Simulation summary

compound, symmetry, method, result
cubic LiRhO₂, -, PBE, density 5.99 g/cm³; energy above competing phases 19 meV/atom; cohesive energy 4.60 eV/atom
NaReO4, I41/a, a fit to the RPA's screening (on r2SCAN's bands), inverse range of the screening 1.36 Å⁻¹
RbCu₂TaSe₄, Ama2, PBE, calculated band gap 1.74 eV
IrOF4, C2221, r2SCAN+rVV10, net magnetic moment 0.00 μB/atom
Hf₄TiGa₃, I4/mcm, PBE, shear modulus 50 GPa; Young's modulus 132 GPa
GdAuGa, Imm2, r2SCAN, net magnetic moment 0.02 μB/atom
BeHF, Pmna, r2SCAN+rVV10, calculated excess of a free layer's least direct gap over its band gap 0.09 eV; depth of a free layer's highest filled level below the vacuum's 7.52 eV; step in the vacuum level across a free layer 0.00 eV; calculated excess of a free layer's band gap over the crystal's 0.86 eV; net moment of a free layer 0 μB per nm²
WNF₃, Imm2, r2SCAN+U+rVV10, formation energy -1.88 eV/atom